| formula | space group | method | colour CIELAB (L*) | colour CIELAB (a*) | colour CIELAB (b*) | colour CIELAB (C*) |
|---|---|---|---|---|---|---|
| SiB6 | R-3m | DFT (r2SCAN) | 59 | 0.00 | 17 | 17 |